Calculated properties

InGaZnO4 in the amorphous state, Zn atom (bonded to 5 O; 3.62 Å from the defect) at an O vacancy holding one H (charge +1; as H on metal; the missing O was bonded to 2 In and 1 Zn; nearest metals In at 2.1 Å, In at 2.1 Å, Zn at 2.3 Å, Ga at 2.9 Å and Zn at 3.1 Å) by HSE06 on r2SCAN geometries (remark: such values missed their lab check; a learned potential made the glass; the structure isn't a minimum in HSE06) → C_Q(⁶⁷Zn) -15.6 MHz